Ga$_3$PAs$_2$(010) slab (space group Cc, no. 9), 5.9-Å-thick slab by PBEsol+D3(BJ) → VBM depth below vacuum 5.15 eV